r²SCAN predicts that Hf-segregated Mo(110)/Ru(0001) coincidence interface (minimum-energy site, one solute / 1.05 nm², 15:16 surface supercell match, θ = 24.7°, Ru strains 3% and 0.9%) (remark: an idealized interface, with no sites tried inside the Ru) has a closest Hf-Ru separation at the solute atom of 2.62 Å, a closest Hf-Mo separation at the solute atom of 2.78 Å, a Bader charge of solute Hf of 1.35 e and an atomic volume of the Hf solute (Voronoi) of 16.7 Å^3.
r²SCAN gives interstitial Ni (Ni_i) in corundum (Al2O3) (net spin moment: 1 μB for charge +3, 2 μB for charge +2) (remark: such barriers missed their lab check, and real ones can be far lower) a classical hole-capture energy barrier from the crossing of the configuration-coordinate curves, initial charge +2 of 0.22 eV.
PBE0-D3(BJ)//ωB97X-D3(BJ) gives the gas-phase ligand exchange TiCpCl3 + Zn(C2H5)2 → Ti(C2H5)CpCl2 + Zn(C2H5)Cl (remark: not checked against measurements) a H(products) − H(reactants) at 298 K of -9.8 kJ/mol.
HSE06 ΔSCF on r2SCAN+rVV10 geometries gives an In atom (in C2H6In; bonded to 2 C, and to 2 S of the surface) of the adsorbed product of the step S-H* + InMe3 → S-InMe2* + CH4 on zinc-blende ZnS(110) with as many H2S as top-layer Zn, one in three dissociated to SH and H (adsorbed at an areal density of 0.82/nm²) (remark: its lab check passed, but had no case like this; the surface is metastable, as it has a lower form; its calibration, in a metal, may not carry over; the product may have lower forms) an In 3d5/2 core ionization energy (relative to the vacuum level of the surface with no adsorbate, calibrated using one experimental peak) of 449.44 eV.
r2SCAN+rVV10 gives the etch step (*C)3CH + CF3(g) → (*C)3C• + CHF3(g) (CF3• taking H) on fully H-terminated diamond(111) (1 ML, one H per top-layer C) (lateral cell size: 0.88 nm²) a ΔZPE‡ (relative to the adsorbed state) of -0.15 eV, a zero-point vibrational energy (ZPVE) contribution to the transition state energy relative to isolated reactants of -0.15 eV, a change in zero-point energy upon adsorption, before reaction of 0 eV and a change in zero-point energy from isolated reactants to isolated products of 0.01 eV.
optB88-vdW//rev-vdW-DF2 predicts that Ru(acac)2(CO)2(ads) → Ru(CH3C(O)CHC(CH2)O)(acac)(CO)2(ads) + H(ads) on O-precovered Ru(0001) (5.0 O/nm²) (1.59 nm² cell, acac: acetylacetonate) (remark: the same calculation in rev-vdW-DF2 missed its lab check on clean surfaces' barriers) has an activation energy from the adsorbed reactant of 0.16 eV and a transition-state energy relative to that on the clean surface, both referenced to the gas phase of 0.34 eV.
RPBE//rev-vdW-DF2 gives Rh(CH2CHCH2)(CO)2* ⟶ Rh(CH2CHCH)(CO)2* + H* on a 7.6 nm⁻² Cl-precovered, Si-terminated RhSi(011) surface (MnP type, b < a < c) (periodic surface cell of 1.58 square nanometres) (remark: the layer rearranges into a higher form than its reference, and a lower one may exist; the barrier may be too low, as DFT didn't follow the whole path; the reactant is unbound in this method, so this means little) an activation energy from the adsorbed reactant of 0.82 eV.
rev-vdW-DF2 gives substitutional Ti on the Ta site 3.3 Å below the N-terminated ε-TaN(10-11) surface a z(Ti) − z(top atoms of clean surface) of -3.31 Å, a Ti displacement from the ideal lattice site of 0.01 Å, a shortest d(Ti–N) of 2.01 Å, a shortest d(Ti–Ta) of 2.84 Å, a Ti Bader charge of 1.42 e and a maximum displacement of the host atoms of 0.04 Å.